Calculated properties

At the linear response in r2SCAN level, nickel diphosphide [Pnnm, no. 58] shows a r2SCAN electron-phonon coupling strength of 0.12.
At the linear response in r2SCAN level, TiPt6Sn [P4/mmm] shows a r2SCAN electron-phonon coupling strength of 0.16.
At the linear response in r2SCAN level, Zr<sub>4</sub>Mo<sub>4</sub>Ge<sub>3</sub>C<sub>5</sub> [P-3m1, no. 164] shows a r2SCAN electron-phonon coupling strength of 0.86.
At the linear response in r2SCAN level, Hf<sub>2</sub>TlC MAX phase shows a r2SCAN electron-phonon coupling strength of 0.17.
According to linear response in r2SCAN, Zr<sub>6</sub>NbN<sub>7</sub> [R-3, no. 148] has a r2SCAN electron-phonon coupling strength of 1.04.
At the linear response in r2SCAN level, CaYTe<sub>2</sub> [P4/nmm, no. 129] shows a r2SCAN electron-phonon coupling strength of 0.68.
At the linear response in r2SCAN level, BiTh<sub>3</sub>Te<sub>2</sub> [P-3m1, no. 164] shows a r2SCAN electron-phonon coupling strength of 0.22.
At the linear response in r2SCAN level, RuBe<sub>4</sub>Al [F-43m, no. 216] shows a r2SCAN electron-phonon coupling strength of 0.39.
At the linear response in r2SCAN level, SrAlSn [P63mc] shows a r2SCAN electron-phonon coupling strength of 0.67.
According to linear response in r2SCAN, LiRuP [P4/nmm, no. 129] has a r2SCAN electron-phonon coupling strength of 0.23.
According to linear response in r2SCAN, Ac<sub>3</sub>Os [C2/m, no. 12] has a r2SCAN electron-phonon coupling strength of 0.54.
According to linear response in r2SCAN, Zr3Ti2Ir3 [P63/mcm] has a r2SCAN electron-phonon coupling strength of 0.64.
At the linear response in r2SCAN level, Zr<sub>2</sub>Se<sub>3</sub> [R-3, no. 148] shows a r2SCAN electron-phonon coupling strength of 0.53.
At the linear response in r2SCAN level, ScTi6B4N5 [R3m] shows a r2SCAN electron-phonon coupling strength of 0.49.
According to linear response in r2SCAN, Ti2InC [P63/mmc] has a r2SCAN electron-phonon coupling strength of 0.13.
At the linear response in r2SCAN level, BaAu [Cmcm] shows a r2SCAN electron-phonon coupling strength of 0.40.
According to linear response in r2SCAN, HfTa<sub>3</sub>Ir<sub>4</sub>Sn<sub>4</sub> [P-43m, no. 215] has a r2SCAN electron-phonon coupling strength of 0.43.
At the linear response in r2SCAN level, Zr<sub>3</sub>Rh<sub>2</sub>IrIn<sub>3</sub> [P-6, no. 174] shows a r2SCAN electron-phonon coupling strength of 0.71.
At the linear response in r2SCAN level, LiLaMg<sub>2</sub> [Cmcm, no. 63] shows a r2SCAN electron-phonon coupling strength of 0.47.
According to linear response in r2SCAN, LaBi<sub>2</sub> [C2/m, no. 12] has a r2SCAN electron-phonon coupling strength of 0.47.
According to linear response in r2SCAN, Cu<sub>5</sub>HgSn<sub>2</sub>Te<sub>4</sub>Se<sub>4</sub> [P-42m, no. 111] has a r2SCAN electron-phonon coupling strength of 0.11.
At the linear response in r2SCAN level, Th<sub>4</sub>OsCSb<sub>2</sub> [P-3m1, no. 164] shows a r2SCAN electron-phonon coupling strength of 0.70.
At the linear response in r2SCAN level, Nb3As2Te2 [P-3m1] shows a r2SCAN electron-phonon coupling strength of 0.81.
According to linear response in r2SCAN, molybdenum mononitride [P-6m2, no. 187] has a r2SCAN electron-phonon coupling strength of 0.74.
According to linear response in r2SCAN, Ba4IrPt [R-3m] has a r2SCAN electron-phonon coupling strength of 0.21.
At the linear response in r2SCAN level, Hf2S [P63/mmc] shows a r2SCAN electron-phonon coupling strength of 0.30.